Simulation summary

Compound  System  Theory  Remark  C 1s core ionization energy (relative to the vacuum level of the surface with no adsorbate, calibrated using one experimental peak) [eV]
α-cristobalite SiO2(101) with 2.4 OSiMe3 and 2.4 OH per nm²  C atom (in C3H9Si; bonded to 3 H and Si; one of 3 alike) of the adsorbed product of the step O-H* + SiMe3(NMe2) → O-SiMe3* + HNMe2, coverage 0.61 per nm²  PBEsol ΔSCF on r2SCAN+rVV10 geometries  its lab check passed, but had no case like this; one of several forms of this termination; the product may have lower forms  288.82